Crystal, Symmetry, System, Theory, Remark, Total magnetization of the cell [μB], Maximum atom-resolved spin moment [μB]
NaAgCl₆, "P1̄, no. 2", "S dopant on a Cl site (3-fold site), 1 in 24", r2SCAN+rVV10, -, 1, 0.627
GeS₂, "Fdd2, no. 43", "Bi dopant on a Ge site (site 1 of 2), 1 in 12", DFT-r2SCAN, -, 1, 0.229
Y₂CrMnO₆, "P2₁/c, no. 14", "neutral Y-site vacancy, 40-atom cell", DFT-HSE06, not the ground state, 25, 3.432
MnSe2O5, C2/c, "neutral Mn vacancy, 32-atom cell", DFT (LDA), -, 13, 4.729
Mg₂VO₃, "C2/m, no. 12", "neutral vanadium antisite on the Mg site, 48-atom cell", DFT-PBEsol, -, 1, 1.993
Zn2MnPN4, Fmm2, "In substituting for Zn, 1 in 8", DFT (LDA), doubtful, 0.001, 3.785
BiSbOS₂, "P4/nmm, no. 129", "P dopant on a S site (1-fold site), 25% P", mTASK, "doubtful: the moment doesn't fit the electron count, so bands are partly filled on this k-mesh", 0.679, 0.252
kosmochlor (NaCrSi₂O₆), -, "neutral Na antisite on the Cr site, 40-atom cell", EV93, -, 7.004, 2.458